Computed values

With r2SCAN, we obtain for C substituting for O in m-HfO2 (O site surrounded by 3 Hf atoms averaging 2.08 Å away, m_tot(q = +3) = 1 μB, m_tot(q = +2) = 0 μB) (remark: it has rearranged away from the named sites; one charge is never the lowest (negative U); the spin is unsure; the host also self-traps holes; such barriers missed their lab check, and real ones can be far lower) a ΔEb for hole capture, q = +2 (classical, from potential energy curves along the configuration coordinate) of 0.27 eV and a hole capture barrier from Marcus theory (initial charge state +2) of 0.30 eV. Calculations on Sb substituting for Ga in GaN (spin magnetic moments of 1 and 0 μB in charge states +1 and 0, respectively) with r2SCAN (remark: one vibration describes it poorly; such barriers missed their lab check, and real ones can be far lower) yield a classical barrier for electron capture at charge state +1 (configuration-coordinate diagram) of 0.11 eV. With DD-r²SCAN, we obtain for C on O's site in α-quartz SiO2 (P3221) (net spin 1 μB at charge -1 and 0 μB at charge -2) (remark: one vibration describes it poorly; such barriers missed their lab check, and real ones can be far lower) a classical barrier for electron capture at charge state -1 (configuration-coordinate diagram) of 0.17 eV and a Marcus electron-capture barrier, q = -1 of 0.05 eV. Calculations on vanadium (V, which isn't a vacancy) on Si's site in diamond cubic Si (Fd-3m) (net spin 1 μB at charge 0 and 2 μB at charge -1) with r2SCAN (remark: the spin is unsure; such barriers missed their lab check, and real ones can be far lower) yield a ΔEb for hole capture, q = -1 (classical, from potential energy curves along the configuration coordinate) of 0.04 eV and a hole capture barrier from Marcus theory (initial charge state -1) of 0.03 eV. Calculations on C on Si's site next to interstitial H in β-Si3N4 (P63/m) (net spin 1 μB at charge 0 and 0 μB at charge -1, in a metastable form at charge 0) with r2SCAN (remark: it has rearranged away from the named sites; one charge is never the lowest (negative U); from an extrapolated curve; such barriers missed their lab check, and real ones can be far lower) yield a ΔEb for hole capture, q = -1 (classical, from potential energy curves along the configuration coordinate) of 0.09 eV.